DFT results

compound  case  method  remark  result
bare W(110)  reaction AlEt3 → AlEt2* + Et* (AlEt3 = triethylaluminium) at a full inhibitor layer of aniline (bound by aniline → C6H6N* + ½ H2; 2.0 per nm²), 1.48 nm² cell  optB88-vdW//r2SCAN+rVV10  not checked against measurements  E_TS − E(separated reactants) -1.45 eV; ΔE‡ (from the adsorbed state) 0.58 eV; transition-state energy difference between the inhibited and uninhibited surfaces (inhibited − uninhibited, each at its best site) 0.70 eV; reaction energy to the adsorbed products, relative to the separated reactants -2.21 eV
bare Pt(111) slab  reaction MoO2Br2 → MoO2Br* + Br*, slab cell with a surface area of 1.07 nm²  optB88-vdW//r2SCAN+rVV10  r2SCAN+rVV10 missed its lab check on barriers; its electronic state is in doubt; the adsorbed molecule has a nearly broken bond  ΔE‡ (from the adsorbed state) 0.79 eV
polar orthorhombic (Pca21) ZrO2 with Y on 12.5% of the cation sites and F on 6.25% of the anion sites  stress-free, one quasi-random Zr28Y4O60F4 cell, single domain, axis 1 the long one and 3 along the polarization as counted from fluorite  DFT-PBEsol  not checked against measurements  stiffness coefficient C11 346 GPa; stiffness coefficient C22 355 GPa; stiffness coefficient C33 349 GPa; stiffness coefficient C23 125 GPa; stiffness coefficient C13 111 GPa; stiffness coefficient C12 139 GPa
Sb-doped polar orthorhombic ZrO2 (Pca2₁) with Sb on 6.25% of cation sites and charge-compensating vacancies on 1.56% of O sites  zero stress, single Zr30Sb2O63 SQS, homogeneous polarization switching via the tetragonal phase  DFT-PBEsol  not checked against measurements  barrier height for polarization switching 40.7 meV per formula unit; energy of the polarization-reversed state with respect to the starting state, for a fixed dopant arrangement 32.3 meV per formula unit; half the switched polarization along c 46.3 μC/cm2
COOH(a) → CO2(a) + H(a) on TiN(100)-N/Ti  -  optB88-vdW//rev-vdW-DF2  not checked against measurements  ΔE_rxn (species adsorbed separately) -0.01 eV
surface vacancy on fcc Rh(210)  bulk-truncated surface  DFT-PBEsol  not checked against measurements; this ideal face wouldn't be stable in equilibrium  E^f with respect to bulk 0.01 eV
h-HfRuP  r2SCAN-relaxed structure  PBEsol + Boltzmann transport with a constant mean free path  not checked against measurements  three-axis average of the transverse orbital MR at a field-mean free path product of 100 T nm 2.7 %; three-axis average of the transverse orbital MR at a field-mean free path product of 1000 T nm 63 %; ordinary (orbital) longitudinal magnetoresistance averaged over three axes at a field–mean-free-path product of 100 T nm 1.2 %; ordinary (orbital) longitudinal magnetoresistance averaged over three axes at a field–mean-free-path product of 1000 T nm 25 %
Cl2 adsorbed on the α-cristobalite SiO2 (101) surface with 2.4 OSiMe3 nm⁻² and 2.4 OH nm⁻²  coverage 0.61 per nm², reacted: split into CH3Cl (with CH3 from the surface, unbound) and Cl (on Si), 1 Cl-Cl bond opened  RPBE-D3//r2SCAN+rVV10  not checked against measurements; one of several forms of this termination; other products may be lower  adsorption energy of the reacted state relative to the gas-phase molecule (negative if exothermic) -2.49 eV
free pair of neutral phosphorus and argon atoms  lowest state identified, spin-unrestricted SCF  scalar-relativistic r2SCAN  -  net number of unpaired electrons at 1.6 Å 1; net number of unpaired electrons at 1.8 Å 1; net number of unpaired electrons at 2 Å 1; net number of unpaired electrons at 2.2 Å 1; net number of unpaired electrons at 2.4 Å 3; net number of unpaired electrons at 2.6 Å 3
otherwise H-terminated Ge(001)-2×1 with −3.0% in-plane strain  reaction Cl* + H* → HCl(g) (recombinative desorption) at the two atoms of one dimer (Ge-Cl and Ge-H), lateral cell area of 2.41 nm²  HSE06-D3(BJ)//r2SCAN+rVV10  r2SCAN+rVV10 missed its lab check on barriers  activation barrier 1.79 eV; E_a,rev (from adsorbed products) 0.06 eV; overall reaction barrier, maximum energy rise from any state to a subsequent state, including product desorption 2.07 eV
an isolated pair of neutral Si and Ge atoms  lowest electronic state found, positive if the Ge end is positive  scalar-relativistic r2SCAN  -  dipole moment at a separation of 1.8 Å 0.03 D; dipole moment at a separation of 2 Å 0.07 D
P/RhAl(110) adlayer system with atomic P on the mixed Al/Rh termination  lateral cell area: 1.01 nm²  RPBE//rev-vdW-DF2  not checked against measurements  E_form per adsorbate (mean, 1.0 nm⁻², reference states PH3(g), H2(g)) -0.51 eV; E_form per adsorbate (mean, 4.0 nm⁻², reference states PH3(g), H2(g)) -0.59 eV; E_form per adsorbate (mean, 5.9 nm⁻², reference states PH3(g), H2(g)) -0.50 eV; E_form per adsorbate (mean, 7.9 nm⁻², reference states PH3(g), H2(g)) -0.48 eV; E_form per adsorbate (mean, 9.9 nm⁻², reference states PH3(g), H2(g)) -0.37 eV; E_form per adsorbate (mean, 11.9 nm⁻², reference states PH3(g), H2(g)) -0.32 eV
reaction Sc(Me-amd)Cp2(g) + 3 Al(C2H5)3(g) → Al3Sc(s) + 12/5 CpH(g) + 9 C2H4(g) + 2 HCN(g) + 29/5 H2(g)  Me-amd: N,N'-dimethylacetamidinate  ωB97M(2) with measured sublimation enthalpies and rev-vdW-DF2's formation energy of the solid  the same calculation in ωB97M-V missed its lab check  enthalpy of reaction at 298 K 13.28 eV
h-BN on monolayer WSe2  mean line of the regular B atoms inside the h-BN in a stack  r2SCAN ΔSCF on HSE06+D3(BJ) geometries  one small model of the interface  core-level B 1s binding energy (from the valence band maximum of monolayer WSe2, calibrated to one measured line) 189.93 eV
free pair of neutral argon and ruthenium atoms  lowest state found, E(AB) − E(A) − E(B)  scalar-relativistic ωB97M-V  not checked against measurements  energy relative to the separated atoms at R = 2 Å 1.755 eV; energy relative to the separated atoms at R = 2.2 Å 0.891 eV; energy relative to the separated atoms at R = 2.4 Å 0.549 eV; energy relative to the separated atoms at R = 2.6 Å 0.259 eV; energy relative to the separated atoms at R = 2.8 Å 0.122 eV; energy relative to the separated atoms at R = 3 Å 0.055 eV
F-covered monoclinic HfO2(-111), 18.3 F atoms/nm²  ligand transfer F* + BCl3 → Cl* + BFCl2, which hands Cl to a top Hf atom (originally bonded to 5 F and 3 O), A = 1.31 nm² per surface cell  RPBE//r2SCAN+rVV10  not checked against measurements; a surface atom is also pulled from its site; the starting site has a lower form; the surface is metastable, as it has a lower form  E(adsorbed products) − E(separated reactants) -0.29 eV